Compound & Space group & System & Functional & Result \\
\hline
TaWSi4 & C2/m & -1.5% uniaxial strain along [100] & DFT-PBE & largest Si–ligand distance in the first coordination shell 2.714 Å; average Poisson strain 0.293 % \\
CdPO$_{3}$ & R3 & +1.2% uniaxial deformation along [0001] & PBE0@PBE & computed minimum direct band gap 3.307 eV \\
InCu$_{3}$O$_{2}$ & R$\bar{3}$m & under 5 GPa pressure & PET-OMAD-S (machine-learned potential) & frequency of the lowest Γ-point optical mode (negative values denote imaginary frequencies) 74.28 cm^-1 \\
Pt3Al & Pm-3m & - & DFT-PBEsol & cell volume per atom 14.5 Å³/atom \\
Hf2Zr2C3N & R-3m & - & optB88-vdW & cell volume per atom 12.7 Å³/atom \\
AlBN$_{2}$ & P3m1 & biaxial ε$_{∥}$ = +4.5%, (0001) plane & DFT-PBE & E$_{strain}$ 48.44 meV per atom; average in-plane stress (σ$_{xx}$ + σ$_{yy}$)/2 (tensile > 0) 19.54 GPa \\
HfTaMoC$_{3}$ & P$\bar{3}$m1 & uniaxially strained by -2.25% along [11$\bar{2}$0], zero transverse strain & WC & density of states within about 0.4 eV of the Fermi energy 0.343 states/eV per atom \\
HS & Fm$\bar{3}$m & - & DFT (LDA) & cell volume per atom 9.0 Å³/atom \\